Calculated properties

Compound & Symmetry & Case & Method & Surface energy γ [J m⁻²] \\
\hline
Ti5O8 & P1 & (011) surface & r2SCAN & 1.23 \\
Sc2Ir6B & Fm-3m & (110) surface & r2SCAN & 2.70 \\